Computed values

| Formula | Functional | ΔE_c (Zn0.5Mg0.5Te relative to Hg0.1875Cd0.8125S0.5Se0.5) [eV] | ΔE_v (Hg0.1875Cd0.8125S0.5Se0.5 relative to Zn0.5Mg0.5Te) [eV] | Theoretical band gap of Hg0.1875Cd0.8125S0.5Se0.5 [eV] | Theoretical band gap of Zn0.5Mg0.5Te [eV] |
|---|---|---|---|---|---|
| interface of Hg0.1875Cd0.8125S0.5Se0.5 with ZnxMg1−xTe (x = 0.5), strained to ZnTe (110) | HSE06 with spin–orbit coupling | 1.78 | -0.621 | 1.25 | 2.40 |